DFT results

When hcp indium is calculated with DFT-r2SCAN, the lattice constant a is 3.337 Å and the lattice constant c is 5.481 Å.
When In_Sn in S4SnTi (space group Imma) (on 1 of 6 sublattice sites) is calculated with DFT-PBEsol, the lattice constant a is 6.758 Å, the lattice constant b is 7.362 Å, the lattice constant c is 10.24 Å, the mean distance from the doped site to its 6 nearest neighbours is 2.622 Å and the change in volume per atom is 0.003 %.
We ran DFT-PBEsol on ZrTiGe2Si2 (space group C2) and found that its lattice constant a is 5.017 Å, its lattice constant b is 8.575 Å, its lattice constant c is 5.077 Å and its β of the conventional cell is 119.5 °.
We ran DFT-PBE on a film with its surfaces parallel to the (010) planes of IrNiSi2 (slab thickness of about 12 Å, surface indexed in the ordered cell) and found that its lattice constant a is 3.300 Å, its lattice constant b is 5.432 Å, its mean distance to the nearest neighbour is 2.329 Å and its height between the outermost atoms is 10.82 Å.
When BST50 (space group Amm2) is calculated with DFT-PBE, the lattice constant a is 3.957 Å, the lattice constant b is 7.917 Å, the lattice constant c is 8.193 Å, the density is 5.391 g/cm³, the mean distance to the nearest neighbour is 2.076 Å and the mean distance from Ti to its 5 nearest neighbours is 1.957 Å.
When Mo3N4Ta (space group P-3m1) is calculated with DFT-PBEsol, the lattice constant a is 2.846 Å, the lattice constant c is 11.41 Å, the density is 10.89 g/cm³, the mean distance to the nearest neighbour is 2.156 Å and the shortest distance between two atoms is 2.133 Å.
When Co3Mn3Pt2 (space group P4mm) is calculated with DFT-PBE (remark: not the ground state), the lattice constant a is 3.790 Å and the lattice constant c is 7.444 Å.
When B2C4Li (space group Cmmm) is calculated with DFT-PBE, the lattice constant a is 4.575 Å, the lattice constant b is 7.867 Å and the lattice constant c is 3.701 Å.
When F_O (next to 5 La, 2 O and 1 Sc) in La3O6Sc (space group Amm2) (16.7% F-doped) is calculated with DFT-r2SCAN, the lattice constant a is 3.837 Å, the lattice constant b is 9.701 Å, the lattice constant c is 8.673 Å, the mean distance from the doped site to its 8 nearest neighbours is 2.730 Å and the change in volume per atom is 2.858 %.
We ran DFT-PBE on COTl2 (space group P3m1) and found that its lattice constant a is 3.834 Å, its lattice constant c is 6.038 Å, its density is 9.435 g/cm³, its mean distance to the nearest neighbour is 2.301 Å and its shortest distance between two atoms is 2.266 Å.
We ran DFT-r2SCAN on Bi_S in Cd3S2Se (space group P-3m1) (5.56% Bi-doped) and found that its lattice constant a is 3.943 Å, its lattice constant c is 9.593 Å, its mean distance from the doped site to its 6 nearest neighbours is 2.927 Å and its change in volume per atom is 1.735 %.
When Ta3Ti (space group Fm-3m) is calculated with DFT-PBE, the lattice constant a is 6.601 Å.
When As_S in Al4SSe3 (space group P3m1) (25% As-doped) is calculated with PBE+D3(BJ), the lattice constant a is 3.719 Å, the lattice constant c is 15.96 Å, the mean distance from the doped site to its 3 nearest neighbours is 2.412 Å and the change in volume per atom is 0.558 %.
When Cl_S (next to 3 Mo) in MoS4Ta (space group P-6m2) (on 1 of 16 sublattice sites) is calculated with PBE+D3(BJ), the lattice constant a is 3.228 Å, the lattice constant c is 11.89 Å, the mean distance from the doped site to its 3 nearest neighbours is 2.481 Å and the change in volume per atom is -0.892 %.
We ran DFT-r2SCAN on Sb substituting for Ge (site 2 of 3) in Ge3Si3N8 (space group Pm) (1 in 6) and found that its lattice constant a is 7.758 Å, its lattice constant b is 3.027 Å, its lattice constant c is 7.819 Å, its mean distance from the doped site to its 4 nearest neighbours is 2.028 Å and its change in volume per atom is 2.085 %.
When Cd_In in AlGa2InP4 (space group I-42m) (on 1 of 4 sublattice sites) is calculated with DFT-PBEsol, the lattice constant a is 5.525 Å, the lattice constant c is 11.18 Å, the mean distance from the doped site to its 4 nearest neighbours is 2.519 Å and the change in volume per atom is -0.296 %.
We ran DFT-PBE on a 2D slab of HfS2TaTe2 and found that its lattice constant a is 3.619 Å, its lattice constant b is 6.326 Å, its mean distance to the nearest neighbour is 2.611 Å, its height between the outermost atoms is 3.834 Å and its mean distance from Te to its 3 nearest neighbours is 2.843 Å.
We ran DFT-PBEsol on Mo_Ta in C2TaV (space group I4_1/amd) (on 1 of 8 sublattice sites) and found that its lattice constant a is 4.304 Å, its lattice constant c is 8.558 Å, its mean distance from the doped site to its 6 nearest neighbours is 2.155 Å and its change in volume per atom is -0.594 %.
We ran DFT-PBEsol on a 2D slab of HfSe4Sn and found that its lattice constant a is 3.730 Å, its lattice constant b is 6.614 Å, its mean distance to the nearest neighbour is 2.674 Å, its height between the outermost atoms is 3.167 Å and its mean distance from Sn to its 6 nearest neighbours is 2.716 Å.
When GeMoSi3W (space group Cm) is calculated with DFT-PBEsol, the lattice constant a is 8.544 Å, the lattice constant b is 3.224 Å, the lattice constant c is 6.454 Å and the β of the conventional cell is 112.2 °.
When In_Pb in tetragonal perovskite lead titanate (16.7% In-doped) is calculated with DFT-PBE, the lattice constant a is 3.832 Å, the lattice constant c is 4.764 Å, the mean distance from the doped site to its 4 nearest neighbours is 2.297 Å and the change in volume per atom is -0.346 %.
When sodium tetraselenophosphate (space group P-42_1c) is calculated with DFT-PBE, the lattice constant a is 7.357 Å, the lattice constant c is 7.429 Å, the density is 3.435 g/cm³, the mean distance to the nearest neighbour is 2.527 Å and the shortest distance between two atoms is 2.243 Å.
We ran rev-vdW-DF2 on MoSe4W (space group P-6m2) (ε_biaxial = +2.4%, strain plane (0001)) and found that its lattice constant a is 3.358 Å and its lattice constant c is 12.96 Å.
We ran DFT-PBEsol on Bi_Mg in magnesium scandium selenide (space group I4_1/amd) (on 1 of 4 sublattice sites) and found that its lattice constant a is 7.944 Å, its lattice constant c is 11.10 Å, its mean distance from the doped site to its 4 nearest neighbours is 2.753 Å and its change in volume per atom is 2.507 %.